First-principles data

At the DD-PBE0 on HSE06 geometries level, the C–C complex (C(Si)–Cᵢ) in Si (elemental silicon) (charge 0, spin 1, about D2d symmetry, nucleus: Si with 1 C at 1.90 Å and 3 Si at 2.35 to 2.43 Å, 1.9 Å from the atom with the most spin, mean of 4 alike) shows an atomic spin population (Voronoi partitioning) of 0.055 electrons.